Calculated properties

- orthorhombic intermetallic V2Ru5Ir in Amm2, neutral Ir vacancy, 32-atom cell, μ_i = μ_i(pure element): HSE (remark: doubtful: it includes the strain energy of another functional's geometry) ΔE_f 3.05 eV